Q: What does HSE06 give for a P vacancy near the interface of Al2O3 on In-terminated InP(001) (1.9 Å into the InP from interface 2, the lower cation-terminated (001) face of InP against Al2O3, at a site bonded to 4 In) (remark: one site in one model; a metastable level; the defect moves or rebonds away from this site; includes a wider rearrangement of the stack; this method missed its lab check)?
A: The Fermi level position above the InP VBM where the stable charge state changes between +3 and +2 is 1.12 eV, the depth of the (+3/+2) level below the InP conduction band minimum is 0.21 eV, the defect level (+3/+2) above E_V of a-Al2O3 is 2.41 eV, the trap level (+3/+2) below E_C of a-Al2O3 is 3.03 eV, the Fermi level position above the InP VBM where the stable charge state changes between +2 and +1 is 0.97 eV and the depth of the (+2/+1) level below the InP conduction band minimum is 0.35 eV.